DFT results

## C₂₄H₃₂N₂O₄ in P1̄
r2SCAN+rVV10 shifted to the HSE06 gap results
α_dir(589 nm): 17 per μm

## C₈H₅NiS₃Se₂ in P2₁
r2SCAN+rVV10 shifted to the HSE06 gap results
α_dir(589 nm): 17 per μm

## RbAuPuSe₃ in Cmcm
r2SCAN+rVV10 shifted to the HSE06 gap results
α_dir(589 nm): 15 per μm

## NaCdF₄ in P2₁/c
r2SCAN shifted to the HSE06 gap results
α_dir(589 nm): 16 per μm

## Rb₂As₂P in Fmmm
r2SCAN+rVV10 shifted to the HSE06 gap results
α_dir(589 nm): 46 per μm

## OsOCl₃ in P4₂/mnm
r2SCAN+rVV10 shifted to the HSE06 gap results
α_dir(589 nm): 24 per μm

## Ag3MnF7 in Cm
r2SCAN+U shifted to the HSE06 gap results
α_dir(589 nm): 16 per μm

## CuUF6 in P-1
r2SCAN+U shifted to the HSE06 gap results
α_dir(589 nm): 20 per μm

## SrFeCr₂O₈ in C2/m
r2SCAN+U shifted to the HSE06 gap results
α_dir(589 nm): 5.8 per μm

## Li3Np2TiS6 in C2/m
r2SCAN shifted to the HSE06 gap results
α_dir(589 nm): 13 per μm

## NbV₃(PO₄)₆ in P1
r2SCAN+U shifted to the HSE06 gap results
α_dir(589 nm): 4.7 per μm

## CsAuI₂Cl in I4/mmm
r2SCAN+rVV10 shifted to the HSE06 gap results
α_dir(589 nm): 35 per μm

## PbLu₂Br₂ in R3̄m
r2SCAN+rVV10 shifted to the HSE06 gap results
α_dir(589 nm): 27 per μm

## Cs2CuBr7 in I4/mmm
r2SCAN+rVV10 shifted to the HSE06 gap results
α_dir(589 nm): 28 per μm

## C₄₄H₃₀N₄ in P1̄
r2SCAN+rVV10 shifted to the HSE06 gap results
α_dir(589 nm): 34 per μm

## TlCuAsCl₆ in C2
r2SCAN+rVV10 shifted to the HSE06 gap results
α_dir(589 nm): 5.2 per μm

## Cs₃TlTe₄ in Immm
r2SCAN+rVV10 shifted to the HSE06 gap results
α_dir(589 nm): 22 per μm

## CsGeTaS₅ in P1̄
r2SCAN+rVV10 shifted to the HSE06 gap results
α_dir(589 nm): 11 per μm

## CsCrOsO₆ in P312
r2SCAN shifted to the HSE06 gap results
α_dir(589 nm): 45 per μm
ideal solar cell efficiency for a 0.5 μm thick absorber with direct absorption only: 31.1 %

## Ca2SnIrO6 in P21/c
r2SCAN shifted to the HSE06 gap results
α_dir(589 nm): 26 per μm

## Mn₁₅O₂₈ in P1̄
r2SCAN+U shifted to the HSE06 gap results
α_dir(589 nm): 16 per μm

## In₂F₃ in P1̄
r2SCAN shifted to the HSE06 gap results
α_dir(589 nm): 28 per μm

## PbS in P6₃/mmc
r2SCAN shifted to the HSE06 gap + SOC results
α_dir(589 nm): 14 per μm

## RbFe₂PdCl₈ in C2/m
r2SCAN+U+rVV10 shifted to the HSE06 gap results
α_dir(589 nm): 14 per μm

## Tl₂Ag₅F₁₂ in P1̄
r2SCAN shifted to the HSE06 gap results
α_dir(589 nm): 10 per μm

## Na₂UV₂O₆ in C2/m
r2SCAN+U shifted to the HSE06 gap results
α_dir(589 nm): 3.4 per μm

## GaTaBr₆ in C2/m
r2SCAN+rVV10 shifted to the HSE06 gap results
α_dir(589 nm): 18 per μm

## CsTlCuCl₄ in P2₁/m
r2SCAN+rVV10 shifted to the HSE06 gap results
α_dir(589 nm): 9.0 per μm

## SrCa₂SbO₆ in P1
r2SCAN shifted to the HSE06 gap results
α_dir(589 nm): 18 per μm

## RaMnOsO6 in C2
r2SCAN+U shifted to the HSE06 gap results
α_dir(589 nm): 7.2 per μm

## Li₃CrV₄O₈ in C2/m
r2SCAN+U shifted to the HSE06 gap results
α_dir(589 nm): 9.6 per μm

## FeV₅(PO₄)₆ in P1
r2SCAN+U shifted to the HSE06 gap results
α_dir(589 nm): 8.5 per μm